## HfO2 (space group P42/nmc)
revTPSS results
computed band gap: 4.66 eV
experimental value: HfO2 (monoclinic, P21/c): band gap = 5.8 eV

## orthorhombic In2AlAg (space group Amm2, #38)
HSE06 hybrid DFT results
computed band gap: 0.00 eV

## Pb5S3Se2 (space group R-3m), -4.5% uniaxial strain along [0001]
CAM-B3LYP results
computed band gap: 2.77 eV

## tetragonal Zn2HgCdS4 (space group P-42m, #111)
DD-RSH-CAM results
computed band gap: 2.43 eV